Computed values

Ga2MnV3C2 (P3m1) by MS0 => average DOS within approximately ±0.4 eV of the Fermi level 0.459 states/eV per atom, spin polarization around the Fermi energy -22.26 %, largest on-site spin moment 2.748 μ_B
HfPd6Zn5 (Cmmm) by BEEF-vdW => average DOS within approximately ±0.4 eV of the Fermi level 0.347 states/eV per atom
Al2CoIr2MnTi2 (P-4m2), neutral Co(Mn) defect, 32-atom cell by HISS => average DOS within approximately ±0.4 eV of the Fermi level 0.144 states/eV per atom, spin polarization around the Fermi energy 94.35 %, total spin moment ms of the cell 8 μ_B, largest on-site spin moment 4.113 μ_B
Sn6Nb6Sr (P6/mmm) by r2SCAN meta-GGA => average DOS within approximately ±0.4 eV of the Fermi level 0.513 states/eV per atom
Ti2ZrHfN4 (R-3m) by r2SCAN+SOC => average DOS within approximately ±0.4 eV of the Fermi level 0.380 states/eV per atom
Ga2Al2CoRuSc3 (Pm) by r2SCAN meta-GGA => average DOS within approximately ±0.4 eV of the Fermi level 0.519 states/eV per atom, ΔH_mix relative to Sc3RuCoGa4 (P-6) and Sc3RuCoAl4 (P-6) -28.16 meV per atom
Al3Ni2Ru2Ti (Cm), Sc(Ti) defect, 1 in 4 by rMS-RPBEl => average DOS within approximately ±0.4 eV of the Fermi level 0.419 states/eV per atom
SnSi5 (Cmc2_1) by HSE06 hybrid DFT => average DOS within approximately ±0.4 eV of the Fermi level 0.020 states/eV per atom
Mo2TiSi2C5 (R3m), neutral V(Mo) defect (site 2 of 2), 40-atom cell by rev-vdW-DF2 => average DOS within approximately ±0.4 eV of the Fermi level 0.338 states/eV per atom
Ba2Pd6BSb (C2/m), neutral Pd vacancy, 30-atom cell by DFT (PBEsol) => average DOS within approximately ±0.4 eV of the Fermi level 0.491 states/eV per atom
Ir3LuB2 (P6/mmm), Sr(Lu) defect, 1 in 6 by DFT (PBEsol) => average DOS within approximately ±0.4 eV of the Fermi level 0.331 states/eV per atom
Ca2Ag (I4/mmm) by HISS => average DOS within approximately ±0.4 eV of the Fermi level 0.665 states/eV per atom